Simulation summary

| Formula | Case | Theory | Remark | Adsorption energy difference from the bare surface (positive if weaker) [eV] |
|---|---|---|---|---|
| COOH adsorbed on Ru(0001) precovered with 1.9 (Cp) per nm² | 1.59 nm² cell | RPBE//rev-vdW-DF2 | the same calculation in rev-vdW-DF2 missed its lab check on clean surfaces; the clean surface's cell may differ in width | 0.07 |
| NH3 adsorbed on Mo(110) precovered with 2.3 (Cp) per nm² | 1.75 nm² cell | rev-vdW-DF2 | this method missed its lab check on clean surfaces; the clean surface's cell may differ in width | 0.28 |